Simulation summary

When the gas-phase dissociative electron attachment e⁻ + Ru(CO)4(thf) → Ru(CO)3(thf)⁻ + CO (thf: tetrahydrofuran) is calculated with PBE0-D3(BJ)//ωB97X-D3(BJ) (remark: not checked against measurements), the thermochemical reaction threshold ΔE(0 K) is 0.38 eV.

When the gas-phase electron-impact dissociative ionization e + POF2 → POF⁺ + F + 2e is calculated with ωB97M-V//ωB97X-D3(BJ) (remark: not checked against measurements), the thermochemical reaction threshold ΔE(0 K) is 15.02 eV.